Simulation summary

MnTiO4 [Cmmm] was studied in DFT-LDA, where its largest spin moment on one atom equals 2.461 μB.
Cr3Ge [Pm-3m] (-2.25% biaxial strain in the (111) plane) was studied in r²SCAN, where its volume equals 12 Å³/atom.
Within PW91, PdCdP4 [Pc] is found to have a computed band gap of 0.2 eV.
Al$_2$B$_4$N$_3$P$_3$ [Amm2] was studied in rev-vdW-DF2, where its computed band gap equals 0.6 eV.
Within GGA-PBEsol, AlGaInP$_3$ [Cm] is found to have a static dielectric constant of 12.
Within GGA-PBE, Li6CdO4 [P42/nmc] is found to have an elastic constant C13 of 41.77 GPa, an elastic constant C33 of 150.8 GPa, an elastic constant C44 of 20.67 GPa, a Poisson's ratio (Hill average) of 0.322, a longitudinal speed of sound in a polycrystal of 6.098 km/s and a transverse speed of sound in a polycrystal of 3.127 km/s.
B2 GaNi [Pm$\bar{3}$m] (under biaxial strain of -2% in the (110) plane) was studied in GGA-PBEsol (remark: without LO-TO splitting), where its highest zone-center phonon frequency equals 251 cm-1.
Within GGA-PBEsol, anatase-type ZrO2 [I41/amd] (+1% uniaxial strain along [001]) is found to have a lowest optical phonon at the zone centre (negative if imaginary) of 122.9 cm⁻¹, a mean electronic relative permittivity of 4.473, a long-wavelength refractive index (mean over directions) of 2.115 and a birefringence (extraordinary less ordinary index) of -0.048. In the lab, unstrained ZrO2 (baddeleyite, P21/c) shows a size of the birefringence of 0.07 (greatest minus least index). In the lab, unstrained ZrO2 (phase not stated) shows an electronic permittivity of 4.8 (from refractive index squared) and a refractive index of 2.13.
Within PBE+D3(BJ), TaPtS4 [P2/m] is found to have a volume of 19 Å³/atom.
In$_4$Ni [I4/mmm] was studied in SevenNet-l3i5 (machine-learned potential), where its volume equals 23 Å³/atom.
A freestanding sheet of SnNb$_3$S$_8$ was studied in GGA-PBEsol, where its computed band gap equals 0.0 eV.
RuNiAl2 [P4/mmm] (-1% biaxial strain in the (110) plane) was studied in RPBE, where its density of states within about 0.2 eV of the Fermi level equals 0.358 states/eV per atom, its mean Fermi velocity equals 5.191 10⁵ m/s, its energy relative to the unstrained cell equals 2.959 meV/atom and its mean in-plane stress, positive in tension equals -3.789 GPa.
W$_2$SSe$_3$ [P$\bar{3}$m1] (P$\bar{3}$m1 atomic arrangement with 20% mixed pairs) was studied in r2SCAN+rVV10 (remark: doubtful: it includes the strain energy of another functional's geometry), where its energy relative to the P3m1 order equals 0.765 meV/atom.
anti-CdI2-type Ti$_2$O (under biaxial strain of -3% in the (0001) plane) was studied in GGA-PBE (remark: without LO-TO splitting), where its highest zone-center phonon frequency equals 498 cm-1.
Within MACE-MPA-0 (machine-learned potential), AlTiN$_2$ [Pmmn] is found to have a lowest optical phonon at the zone centre (negative if imaginary) of 144.1 cm⁻¹.
CSi$_2$ [P3m1] was studied in r²SCAN, where its density equals 2.963 g/cm³, its mean distance to the nearest neighbour equals 1.984 Å, its lattice constant a equals 3.049 Å, its lattice constant c equals 18.99 Å and its mean distance from the C site to its 4 nearest neighbours equals 1.850 Å.